According to N12-SX, AgAuZnGeSe4 (No. 82) has a volume of 24.8 Å³/atom. At the RS-DDH level, GeBi2Se4 (R-3m) (at 1.5 GPa) shows a calculated smallest direct gap of 0.471 eV. At the r²SCAN level, Ba2CN2F2 (No. 164) shows a calculated smallest direct gap of 3.963 eV. According to HSE, AuPd (No. 59) (remark: doubtful) has a mean Fermi velocity of 7.033 10⁵ m/s. At the AM05 level, ordered Cs0.5RbK0.5AuBi (No. 6) (remark: doubtful: it includes the strain energy of another functional's geometry) shows a formation energy of -0.36 eV/atom. At the HSE level, ordered Mg0.6Zn0.4Se0.4Te0.6 (No. 160) shows a calculated smallest direct gap of 1.884 eV. At the SCAN+rVV10 level, Ca4Ni (No. 221) shows a volume of 34.2 Å³/atom. According to HSE, NaLuO2 (No. 141) (cell parameters taken from NaYO2) has a calculated band gap of 5.36 eV. According to r²SCAN, MgCd2S2Te (No. 156) has a volume of 27.6 Å³/atom. At the r²SCAN+D3(BJ) level, tetragonal scheelite bismuth vanadate (+1% strain applied along the [001] axis) shows an energy relative to the unstrained cell of 0.502 meV/atom and a uniaxial stress, positive in tension of 1.272 GPa. At the WC level, TaAu3Zn2 (No. 123) shows a density of states within about 0.2 eV of the Fermi level of 0.354 states/eV per atom. According to LDA+U, VInSbF6 (No. 143) ((0001) plane strained biaxially by -1%) has a net magnetic moment of 0.33 μB/atom.